Simulation summary

PET-MAD-S 1.6 (machine-learned potential) predicts that CdSnAsBi (I2_12_12_1, orthorhombic) has an incompressibility of 43 GPa.
HSE06 predicts that BeCd3SeTe3 (Amm2, orthorhombic) has a calculated energy band gap of 1.75 eV.
PBEsol predicts that ordered Zn0.25Cd0.75Se (P-43m, cubic) has a largest normal-mode wavenumber at the simulation cell's Brillouin-zone center of 197.7 1/cm and an alloy formation enthalpy from the F-43m parent compounds ZnSe and CdSe of 8.044 meV atom⁻¹.
optB88-vdW predicts that Ti2PtPd3 (Pmm2) (remark: doubtful: it relaxed to a cell whose proportions differ from the given one's by over 8%) has a density of states N(E) averaged over approximately E_F ± 0.2 eV of 0.574 states/eV per atom.
PBEsol predicts that Ga2C (P-3m1, trigonal) has a basal-plane ρλ of 15.06 10⁻¹⁶ Ω m² and a ρ_0λ along c of 12.23 10⁻¹⁶ Ω m².
HISS predicts that Rb2ZrClI3Br2 (Cm, monoclinic) (+3% uniaxial strain along [001], other dimensions held) has a calculated energy band gap of 3.39 eV.
vdW-DF3-opt2 predicts that GaAl3N3P (Amm2, orthorhombic) has a formation enthalpy of -0.92 eV atom⁻¹.
PBEsol predicts that CdZnO2 (I41/amd) has a C33 of 261.5 GPa, a C44 of 56.66 GPa, a ν_VRH of 0.348, a longitudinal acoustic velocity (polycrystalline average) of 5.537 km s⁻¹, an aggregate shear-wave velocity V_S of 2.672 km s⁻¹ and a θ_D from elastic constants of 396.4 K.
EV93 gives MgGeSnS3 (P3m1) (remark: doubtful) a conduction-band effective mass of 0.35 m_0.
r2SCAN predicts that CaGeF6 (Fm-3m, cubic) (remark: doubtful: two programs disagree under PBEsol) has a density ρ of 2.853 g/cc.
r2SCAN gives MgWRh2 (P4/mmm, tetragonal) (+1.5% biaxial strain in the (100) plane) (remark: doubtful) a strain energy of 6.026 meV atom⁻¹.
r2SCAN predicts that ordered Cs0.5Li0.5I (P4/nmm, tetragonal) (remark: without LO-TO splitting) has a top zone-centre optical mode of 321 1/cm.